cubic ZnS, under uniaxial strain of -0.5% in the [111] direction by DFT-PBEsol -> energy relative to the unstrained cell 0.219 meV/atom, uniaxial stress, positive in tension -0.609 GPa
zinc-blende GaAs, (111) plane strained biaxially by -4.5% by PET-OMat-S (machine-learned potential) -> energy relative to the unstrained cell 45.92 meV/atom, mean in-plane stress, positive in tension -7.416 GPa
macedonite (TiPbO$_3$), (001) plane strained biaxially by -1.6% by DFT-PBEsol -> energy relative to the unstrained cell 1.852 meV/atom, mean in-plane stress, positive in tension -1.500 GPa
B2 AlCo [#221], (111) plane strained biaxially by +1.5% by PET-MAD-S 1.6 (machine-learned potential) -> energy relative to the unstrained cell 6.192 meV/atom, mean in-plane stress, positive in tension 5.733 GPa
K2NiF4-type SnBa$_2$O$_4$, under uniaxial strain of +0.8% in the [001] direction by PET-OMat-S (machine-learned potential) -> energy relative to the unstrained cell 0.468 meV/atom, uniaxial stress, positive in tension 1.082 GPa
wurtzite AlN [#186], (0001) plane strained biaxially by +2.4% by WC -> energy relative to the unstrained cell 16.07 meV/atom, mean in-plane stress, positive in tension 9.769 GPa
ordered ZnS$_{0.5}$Se$_{0.5}$ [#156], (0001) plane strained biaxially by -1.5% by PBE+D3(BJ) -> energy relative to the unstrained cell 4.708 meV/atom, mean in-plane stress, positive in tension -2.187 GPa
BeTe [F-43m], +2% uniaxial strain along [111], other dimensions held by GFN1-xTB (tight binding) -> energy relative to the unstrained cell 4.926 meV/atom, uniaxial stress, positive in tension 3.622 GPa
K$_2$Te [#225], under uniaxial strain of +1% in the [001] direction by DFT-r2SCAN -> energy relative to the unstrained cell 0.243 meV/atom, uniaxial stress, positive in tension 0.189 GPa
rutile SnO$_2$, (001) plane strained biaxially by -0.5% by MACE-MPA-0 (machine-learned potential) -> energy relative to the unstrained cell 0.513 meV/atom, mean in-plane stress, positive in tension -1.326 GPa
Zn$_2$CaSb$_2$ [#164], (0001) plane strained biaxially by -1.5% by SevenNet-l3i5 (machine-learned potential) -> energy relative to the unstrained cell 2.646 meV/atom, mean in-plane stress, positive in tension -1.079 GPa
GeC [#166], +2.4% (0001) biaxial strain, out-of-plane dimension fixed by MACE-MPA-0 (machine-learned potential) -> energy relative to the unstrained cell 18.12 meV/atom, mean in-plane stress, positive in tension 8.898 GPa
ordered Si$_{0.5}$Sn$_{0.5}$ [#187], +2.25% (0001) biaxial strain, out-of-plane dimension fixed by DFT-PBE -> energy relative to the unstrained cell 11.54 meV/atom, mean in-plane stress, positive in tension 2.742 GPa
Li [#225], (110) plane strained biaxially by +1.2% by SevenNet-l3i5 (machine-learned potential) -> energy relative to the unstrained cell 0.385 meV/atom, mean in-plane stress, positive in tension 0.255 GPa
TiSiC$_2$ [#160], +2% (0001) biaxial strain, out-of-plane dimension fixed by WC -> energy relative to the unstrained cell 12.42 meV/atom, mean in-plane stress, positive in tension 8.406 GPa
NaCl-type CaS, (111) plane strained biaxially by -0.8% by DFT-PBEsol -> energy relative to the unstrained cell 1.081 meV/atom, mean in-plane stress, positive in tension -0.965 GPa